Calculated properties

AM05 run on Nb₃Ti₅N₈ (P1̄), molybdenum on the niobium site (MoNb) (site 1 of 2), site fraction 1/6 (remark: doubtful: it includes the strain energy of another functional's geometry) finished: energy of substitution = 1.75 eV
DFT (r2SCAN) run on Ni₄Mg₃P₄ (C2/m), neutral magnesium monovacancy (VMg) (6-fold site), cell size N_atoms = 33 finished: N(E) within ~0.4 eV of E_F = 0.407 states/eV per atom
MACE-MPA-0 (machine-learned potential) run on Sc5IrNi4 (P4/mmm) finished: bulk modulus = 118 GPa
vdW-DF3-opt2 run on Mg2AgAlS4 (I-42m) finished: direction-averaged hole mass m_h (harmonic mean) = 1.721 m₀
vdW-DF3-opt2 run on CuAg (P4/nmm) (remark: doubtful: it includes the strain energy of another functional's geometry) finished: ΔH_f = 0.04 eV per atom
DFT (PBEsol) run on ordered In₀.₅Ga₀.₃₇₅Al₀.₁₂₅P (Pm), neutral indium monovacancy (VIn) (site 1 of 4), cell size N_atoms = 32 (remark: doubtful) finished: total spin magnetic moment of the cell = 0.953 μB
r²SCAN+D3(BJ) run on CuPd₄(110) slab (I4/mmm), t_film = 5.8 Å finished: surface energy = 2.22 J/m²
SOGGA11-X run on ZnCdMgSeS₂ (C2) finished: calculated energy gap = 4.60 eV
HSE12s run on MoW₂Ge₃Si₃ (I4mm) finished: N(E) within ~0.2 eV of E_F = 0.064 states/eV per atom
rMS-RPBEl run on TaWS3Se (Cm), sheet, 2 layers finished: N(E) within ~0.2 eV of E_F = 0.464 states/eV per atom
hybrid DFT (HSE06) run on NiBa₂F₆ (P3̄m1) finished: volume per atom = 14.5 Å³ per atom
DFT (r2SCAN) run on TaZrC(110) slab (C2/m), t_film = 12.1 Å finished: mean nearest-neighbor separation = 2.173 Å, film thickness measured between the outermost atomic centers = 11.36 Å, minimum atomic pair distance r_min = 2.070 Å
PET-OMat-S (machine-learned potential) run on MnCoS₃(010) slab (P2₁/m), t_film = 6.5 Å finished: surface energy = 0.63 J/m²
HISS run on CaCo2P2 (P4/nmm), (100) surface, 7.7 Å film finished: work function Φ = 4.00 eV
MACE-MPA-0 (machine-learned potential) run on Ni₈PdAgSr₂ (P6̄m2) finished: ΔH_f = -0.02 eV per atom
HSE12 run on KTe (P63/mmc), (11-20) surface, 5.6 Å film finished: electron affinity χ = 1.80 eV